Calculated properties

DFT-HSE06 run on t-HfO2, Ni incorporated on the Hf sublattice (Ni(Hf)) finished: distance from the Ni atom to its nearest neighbour, O (charge -3) = 1.94 Å, displacement of the Ni atom from the lattice site (charge -3) = 1.00 Å, distance from the Ni atom to its nearest neighbour, O (charge -4) = 1.84 Å, displacement of the Ni atom from the lattice site (charge -4) = 1.28 Å
DFT-HSE06 run on bixbyite Sc2O3, Ni interstitial (Ni(i)) finished: distance from the Ni atom to its nearest neighbour, O (charge +4) = 1.88 Å, distance from the Ni atom to its nearest neighbour, O (charge +3) = 1.90 Å, distance from the Ni atom to its nearest neighbour, O (charge +2) = 2.07 Å, distance from the Ni atom to its nearest neighbour, O (charge +1) = 2.09 Å, distance from the Ni atom to its nearest neighbour, O (charge 0) = 1.87 Å